Computed values

PtCu2Al [Fm-3m] was studied in WC, where its density of states within about 0.2 eV of the Fermi level equals 0.318 states/eV per atom and its mean Fermi velocity equals 10.29 10⁵ m/s.